We ran transition-state theory on optB88-vdW//r2SCAN+rVV10 on hydridodimethylaluminium adsorbed on methyl-terminated amorphous SiO$_2$ with residual OH (2.8 Si-CH$_3$ and 1.4 OH per nm²), a model of SiOCH (slab cell with a surface area of 1.45 nm²) (remark: not checked against measurements; one patch of a glass that a learned potential made; the slab may have a lower form) and found that its Arrhenius desorption activation energy of the intact molecule at 250 °C is 1.03 eV, its lg(k$_{des}$/s⁻¹), molecular desorption, T = 150 °C is 5.4, its lg(k$_{des}$/s⁻¹), molecular desorption, T = 250 °C is 7.8, its lg(k$_{des}$/s⁻¹), molecular desorption, T = 350 °C is 9.4 and its lg(k$_{des}$/s⁻¹), molecular desorption, T = 450 °C is 10.5.